AlN in the P63mc structure containing 6.7×10²⁰ sulfur impurities per cubic centimeter on 1.39% of the nitrogen lattice positions (periodic array of neutral dopants, at the undoped r2SCAN lattice, site symmetry m) was studied in r²SCAN (remark: not checked against measurements), where its mean S nearest-neighbour bond length equals 2.243 Å, its d_min(S–NN) equals 2.209 Å, its longest bond distance from S to its first coordination shell equals 2.304 Å, its off-centre displacement of sulfur equals 0.10 Å, its mag. moment/dopant equals 1 μ_B and its ⟨dNN⟩ of the replaced atom in the pure host equals 1.891 Å.

InN in the P63mc structure containing 4.5×10²⁰ sulfur impurities per cubic centimeter on 1.39% of the nitrogen lattice positions (periodic array of neutral dopants, at the undoped r2SCAN lattice, site symmetry 3m) was studied in r²SCAN (remark: not checked against measurements), where its mean S nearest-neighbour bond length equals 2.498 Å, its d_min(S–NN) equals 2.491 Å, its longest bond distance from S to its first coordination shell equals 2.518 Å, its off-centre displacement of sulfur equals 0.03 Å and its ⟨dNN⟩ of the replaced atom in the pure host equals 2.163 Å.